Calculated properties

compound, symmetry, functional, result
LiZrCoGe, F-43m, DFT (r2SCAN), nearest-neighbour Li–Ge distance 2.60 Å; nearest-neighbour Li–Zr distance 2.60 Å; nearest-neighbour Zr–Co distance 2.60 Å
Y2Pt3GaSn4, P-4m2, DFT (r2SCAN), nearest-neighbour Pt–Sn distance 2.56 Å; nearest-neighbour Ga–Sn distance 2.70 Å; nearest-neighbour Y–Sn distance 3.28 Å
Ba3Ca, Fm-3m, DFT (r2SCAN), minimum Ba–Ba interatomic distance 4.25 Å; nearest-neighbour Ba–Ca distance 4.25 Å
YMg2Ag, Cmcm, DFT (r2SCAN), nearest-neighbour Mg–Ag distance 2.78 Å; nearest-neighbour Y–Ag distance 3.02 Å
Ti3TeO8, P1, DFT (r2SCAN), nearest-neighbour Ti–O distance 1.77 Å; nearest-neighbour Te–O distance 1.88 Å
C14H14B2CuN2O8S4, P-1, r2SCAN+rVV10, nearest-neighbour C–S distance 1.71 Å; nearest-neighbour Cu–S distance 2.27 Å
La3SnO, C2/m, r2SCAN+rVV10, nearest-neighbour La–O distance 2.39 Å; nearest-neighbour La–Sn distance 3.40 Å
Sc2MnCu3, P6_3/mmc, DFT (r2SCAN), minimum Cu–Cu interatomic distance 2.50 Å; nearest-neighbour Mn–Cu distance 2.54 Å; nearest-neighbour Sc–Cu distance 2.92 Å
Zr3NiPt2ZnGa2, Amm2, DFT (r2SCAN), nearest-neighbour Ni–Ga distance 2.47 Å; nearest-neighbour Ni–Zn distance 2.53 Å; nearest-neighbour Pt–Ga distance 2.71 Å; nearest-neighbour Zr–Pt distance 2.79 Å
C8H16CuIN2, C2221, r2SCAN+rVV10, nearest-neighbour N–H distance 1.02 Å; nearest-neighbour H–C distance 1.09 Å; nearest-neighbour N–Cu distance 2.07 Å; nearest-neighbour Cu–I distance 2.41 Å
YNi2Zn10, Cmcm, DFT (r2SCAN), nearest-neighbour Ni–Zn distance 2.47 Å; nearest-neighbour Y–Zn distance 3.01 Å
Y2Ir3Si, R-3m, DFT (r2SCAN), nearest-neighbour Ir–Si distance 2.53 Å; nearest-neighbour Y–Ir distance 2.91 Å
Zr4CrZn3, P4/mmm, DFT (r2SCAN), nearest-neighbour Zr–Cr distance 2.87 Å; nearest-neighbour Zr–Zn distance 2.87 Å
RbCaCeCl6, P-31c, r2SCAN+U, nearest-neighbour Ca–Cl distance 2.74 Å; nearest-neighbour Ce–Cl distance 2.77 Å; nearest-neighbour Rb–Cl distance 3.32 Å
Ba3As4P, Pnma, r2SCAN+rVV10, nearest-neighbour As–P distance 2.25 Å; minimum As–As interatomic distance 2.45 Å; nearest-neighbour Ba–As distance 3.17 Å
Cu3MoS4, P-43m, DFT (r2SCAN), nearest-neighbour Mo–S distance 2.28 Å; nearest-neighbour Cu–S distance 2.34 Å
Li2Fe4O3F8, P-1, r2SCAN+U, nearest-neighbour Fe–O distance 1.78 Å; nearest-neighbour Li–F distance 1.84 Å; nearest-neighbour Fe–F distance 1.86 Å
YSn3S6, P2_1/m, DFT (r2SCAN), nearest-neighbour Sn–S distance 2.47 Å; nearest-neighbour Y–S distance 2.79 Å
SrAcNiO4, I4mm, r2SCAN+U, nearest-neighbour Ni–O distance 1.94 Å; nearest-neighbour Ac–O distance 2.47 Å; nearest-neighbour Sr–O distance 2.54 Å
CaRuAl4, Pmma, DFT (r2SCAN), nearest-neighbour Ru–Al distance 2.37 Å; nearest-neighbour Ca–Ru distance 3.00 Å
Sr3PdIn3Sn2, P-62m, DFT (r2SCAN), nearest-neighbour Pd–In distance 2.99 Å; nearest-neighbour In–Sn distance 3.08 Å; nearest-neighbour Sr–Pd distance 3.16 Å
NiPd2Zn3, P4/mmm, DFT (r2SCAN), nearest-neighbour Ni–Zn distance 2.49 Å; nearest-neighbour Pd–Zn distance 2.63 Å
C20H15N3O, P-1, r2SCAN+rVV10, nearest-neighbour H–N distance 1.02 Å; nearest-neighbour C–H distance 1.08 Å; nearest-neighbour C–O distance 1.23 Å; nearest-neighbour C–N distance 1.30 Å; minimum C–C interatomic distance 1.38 Å
Zn3MnS4, P-43m, DFT (r2SCAN), nearest-neighbour Zn–S distance 2.34 Å; nearest-neighbour Mn–S distance 2.40 Å
Ni5SiTe2, I4/mmm, r2SCAN+rVV10, minimum Ni–Ni interatomic distance 2.42 Å; nearest-neighbour Ni–Si distance 2.42 Å; nearest-neighbour Ni–Te distance 2.49 Å
CaOs2P2, I4/mmm, DFT (r2SCAN), nearest-neighbour Os–P distance 2.34 Å; nearest-neighbour Ca–P distance 3.17 Å
La2CoSe, Cmcm, r2SCAN+rVV10, minimum Co–Co interatomic distance 2.31 Å; nearest-neighbour La–Co distance 2.96 Å; nearest-neighbour La–Se distance 2.99 Å
V4Mn3Ga, Pmmm, DFT (r2SCAN), nearest-neighbour V–Mn distance 2.57 Å; nearest-neighbour V–Ga distance 2.61 Å
C6H10NNaO9S, P-1, r2SCAN+rVV10, nearest-neighbour Na–O distance 2.29 Å
AgSnTeSe4, Imma, r2SCAN+rVV10, nearest-neighbour Ag–Se distance 2.62 Å; nearest-neighbour Sn–Se distance 2.79 Å; nearest-neighbour Te–Se distance 2.80 Å
Li5IrO4, C2/m, DFT (r2SCAN), nearest-neighbour Li–O distance 1.94 Å; nearest-neighbour Ir–O distance 1.97 Å
AgBi2, C2/m, r2SCAN+rVV10, nearest-neighbour Ag–Bi distance 2.98 Å